Within rev-vdW-DF2, the band of the symmetric Ru-C stretch of CH bonded to two C and Ru (one mode per cell) at the reacting site before the step O-Ru(C5H5)* + H2O + H2O → O-Ru(OH)* + CpH + H2O (earlier: RuCp2 binds at O-H and loses Cp as CpH) on SiO2(101) (α-cristobalite, 4.9 single silanols/nm²) (1.6 nm² supercell) (remark: not checked against measurements; less sure, as it couples to atoms that were held) is found to have an infrared intensity (per cell, field normal to the surface) of 7.9 km/mol.
Within PBEsol, the band of the Ga-O stretch of OH bonded to Ga (the higher in wavenumber of 2 such; one mode per cell) at the reacting site before the step O-H* + TiCl4 → O-TiCl3* + HCl on amorphous InGaZnO4 surface model (OH coverage = 6.9 nm⁻²) (1.2 nm² supercell) (remark: not checked against measurements; one small patch, and a learned potential made the glass; rough, from few k-points) is found to have an infrared intensity (per cell, summed over both in-plane directions) of 71 km/mol.